Computed values

- NaAuH2 [R-3m]: r2SCAN bulk modulus divided by modulus of rigidity 2.48, speed of sound (longitudinal) 2.34 km s⁻¹, shear sound velocity 1.20 km s⁻¹, mean sound velocity vm 1.34 km s⁻¹, θD 164 K, glass limit of κ_lat 0.44 W m-1 K-1